Ag1 Pd1 Sn4(101) surface in #123, film thickness 15.1 Å; DFT-PBEsol; DOS near E_F (about ±0.2 eV): 0.487 states/eV per atom
Lu1 Ni1(010) surface in #62, film thickness 8.0 Å; DFT-r2SCAN; DOS near E_F (about ±0.2 eV): 0.690 states/eV per atom